Simulation summary

Task: estimate the r²SCAN result for intermetallic MgNiAu2 (I-4m2, no. 119).
Answer: shear modulus 44.8 GPa, elastic modulus 121 GPa, Poisson ratio 0.35, ρ_calc 12.9 g/cc, bulk modulus B 137 GPa and elastic anisotropy index Aᵁ 0.94

Task: estimate the r2SCAN+U result for NaCaNpBr6 (sodium calcium neptunium bromide) (P-31c, no. 163).
Answer: magnetization M 0.4 μB per atom

Task: estimate the r²SCAN result for CoRhP (cobalt rhodium phosphide) (P4/nmm, no. 129).
Answer: unscreened Drude ħω_p 2.56 eV, lowest of the three principal unscreened plasma energies 2.27 eV, lowest plasmon energy ħω_pl 22.00 eV, solar absorptance of an opaque sample 51 %, VLT (10 nm film) 22 % and width of the energy range where the principal components of Re ε differ in sign 0.00 eV

Task: estimate the r²SCAN result for Ni5Sb (Cmmm).
Answer: real part of the dielectric constant at a wavelength of 633 nm -9.6 and imaginary dielectric function ε2(633 nm) 22

Q: What does r2SCAN shifted to the HSE06 gap give for Cs3AcTa2O8 (P-3m1)?
A: The index of refraction at 589 nm for light polarized perpendicular to the c-axis is 1.77 and the real part of the refractive index for E ∥ c at 589 nm is 1.81.

Q: What does r²SCAN give for intermetallic Ru5GaAl4 (P4/mmm, no. 123)?
A: The average volume per atom is 13 Å³ per atom.

Q: What does r²SCAN give for intermetallic Y2MgAu3 (P-3m1, no. 164)?
A: The mean Bader effective charge QB of Y is 1.76 e, the mean Bader effective charge QB of Mg is 1.54 e and the mean Bader effective charge QB of Au is -1.69 e.

Task: estimate the r²SCAN result for intermetallic V3Al (P2_1/m, no. 11).
Answer: magnetization M 0.0 μB per atom

Q: What does r2SCAN+rVV10 give for KGdMgS3 (potassium gadolinium magnesium sulfide) (P2_1/m, no. 11)?
A: The energy separation to the next valence band of the same spin is 0.00 eV.

Task: estimate the r2SCAN+rVV10 result for NaTl5Br6 (C2/m).
Answer: main component Vzz of the EFG tensor at Na 0.34 ×10²¹ V/m², quadrupole asymmetry parameter for sodium 0.13, Na quadrupolar coupling constant CQ (absolute value) 0.860 MHz and maximum sodium nuclear quadrupole resonance (NQR) frequency 0.431 MHz

Task: estimate the r2SCAN+rVV10 result for NaH2AsO4·H2O (P21/m).
Answer: hole mass mh at 6 degrees from [10−1] 3.6 m₀, effective mass of holes in the b direction 16 m₀ and hole effective mass along [101] 35 m₀

Task: estimate the r²SCAN result for CaMg2Ge (calcium magnesium germanide) (P4/nmm, no. 129).
Answer: enthalpy of formation -0.4 eV atom⁻¹

Q: What does r²SCAN give for intermetallic Y2RhGa3 (P6_3/mmc, no. 194)?
A: The reflection dip wavelength λ_dip is 420 nm and the reflectivity at the dip wavelength is 46 %.

Q: What does r2SCAN+U give for ferrous orthosilicate (Fe2SiO4) (Pnma, no. 62)?
A: The second-order elastic constant C44 is 34.2 GPa, the second-order elastic constant C55 is 58.8 GPa and the second-order elastic constant C66 is 24.8 GPa.

Q: What does r²SCAN give for Heusler Ru2TaAl?
A: The Ru 4d PDOS per atom integrated over occupied states is 7.4, the barycentre of the filled part of the Ru 4d band referenced to the Fermi energy is -3.12 eV, the Ta 5d PDOS per atom integrated over occupied states is 3.7, the barycentre of the filled part of the Ta 5d band referenced to the Fermi energy is -3.67 eV, the Al 3p PDOS per atom integrated over occupied states is 2.2 and the barycentre of the filled part of the Al 3p band referenced to the Fermi energy is -4.00 eV.

Task: estimate the r2SCAN+U result for Ba2NiTaO6 (barium nickel tantalum oxide) (Fm-3m, no. 225).
Answer: maximum oxygen nuclear quadrupole resonance (NQR) frequency 1.42 MHz